Crystal & Space group & System & Theory & Remark & Result \\
\hline
Sn2Zn2SSe3 & R3m, No. 160 & - & PBEsol & - & lowest zone-center optical phonon frequency (negative if imaginary) -25.19 cm⁻¹ \\
ordered Hf0.75Ti0.25N & Pmmm, No. 47 & - & r2SCAN & - & near-Fermi-level density of states (DOS, window half-width ≈ 0.2 eV) 0.342 states/eV per atom \\
NaAgTe & P63/mmc, No. 194 & - & HSE06 & - & computed direct band gap 1.065 eV \\
In2Ga2N3As & Cm, No. 8 & - & PET-OMat-S (machine-learned potential) & - & θD from elastic constants 350.4 K \\
V6C3N2 & C2/m, No. 12 & lattice fixed to that of Ti6C3N2 & AM05 & - & near-Fermi-level density of states (DOS, window half-width ≈ 0.4 eV) 0.708 states/eV per atom \\
CoNiGeSi3 & R3m, No. 160 & +1.6% [0001] uniaxial strain & HSE06 & - & volume 13 Å^3/atom \\
Al5PBi2Sb2 & R3m & - & LDA & without LO-TO splitting & highest-frequency Γ mode without LO–TO splitting 417 cm⁻¹ \\
Be2ZnCdSe4 & I-4 & - & HSE06 & - & lowest zone-center optical phonon frequency (negative if imaginary) 74.01 cm⁻¹ \\
ordered Sn0.25Si0.75O2 & P3, No. 143 & - & PBEsol & - & highest Γ-point phonon frequency of the simulation cell 1202 cm⁻¹ \\
InBPAs & Pmm2 & - & LAK & - & computed direct band gap 0.390 eV \\
HfSn3Zr4C2 & Fmmm, No. 69 & - & mBEEF & - & near-Fermi-level density of states (DOS, window half-width ≈ 0.2 eV) 0.772 states/eV per atom \\
Ti6InSn & Pm-3, No. 200 & - & r2SCAN & - & ρ_calc 6.024 g/cm3; average nearest-neighbor distance 2.691 Å; a-axis lattice constant 5.236 Å; average Sn-site bond length (12 nearest neighbors) 2.928 Å \\